amorphous SiO₂ surface with a coverage of 4.1 OH/nm², etch step (*O)SiF3 + HCOOH(g) → *OH + SiF3(OCHO)(g) (HCOOH breaking the last Si-O back bond; once the site has reacted with 2 HF), at the Si atom initially coordinated to three F at 1.56, 1.57 and 1.57 Å and one O at 1.60 Å, breaking the 1.60 Å bond, 1.45 nm² supercell by r2SCAN+rVV10 (remark: one patch of a glass that a learned potential made; one site of one small amorphous model; the saddle covers only a later part of the step; the surface is metastable, as it has a lower form) -> Si-O distance at the transition state (a bond that the reaction forms) 1.64 Å, O-H distance at the transition state (a bond that the reaction forms) 0.98 Å, oxygen–hydrogen separation in the transition state for the bond that breaks 1.80 Å, silicon–oxygen separation in the transition state for the bond that breaks 2.31 Å